Calculations on Ni2VTaO6 (R3) with r2SCAN+rVV10 (remark: doubtful: it includes the strain energy of another functional's geometry) yield a formation energy of -2.3 eV/atom.

Calculations on Ga7PAs4Sb2 (R3m) with DFT-LDA yield a formation energy of -0.3 eV/atom.

With GAM, we obtain for Sc8Si4TeSe3 (R-3m) a formation energy of -0.6 eV/atom.

Calculations on HgZn3S4 (Amm2) (Ima2 ordered phase) with PET-OMAD-S (machine-learned potential) yield a formation energy of -0.6 eV/atom.

Calculations on HfTeF2 (Pmmn) with r2SCAN meta-GGA yield a formation energy of -2.6 eV/atom.

With r2SCAN+rVV10, we obtain for In4BaAs2 (R-3m) (remark: doubtful: it includes the strain energy of another functional's geometry) a formation energy of -0.3 eV/atom.

Calculations on C6H6BIO2 (P-1) with MS1 (remark: doubtful: it includes the strain energy of another functional's geometry) yield a formation energy of -0.5 eV/atom.

Calculations on Ga7As6Sb (R3m) with SevenNet-0 (machine-learned potential) yield a formation energy of -0.3 eV/atom.

Calculations on MgZn3Po4 (P-43m) with HSE06 hybrid DFT yield a formation energy of -0.5 eV/atom.

With r2SCAN meta-GGA, we obtain for Ta3Cd2 (I4/mmm) a formation energy of 0.2 eV/atom.

Calculations on PbSn2Zn2Te5 (I4mm) with r2SCAN-L (remark: doubtful: it includes the strain energy of another functional's geometry) yield a formation energy of -0.2 eV/atom.

With PET-OMat-S (machine-learned potential), we obtain for Ag2Ni5 (I4/mmm) a formation energy of 0.1 eV/atom.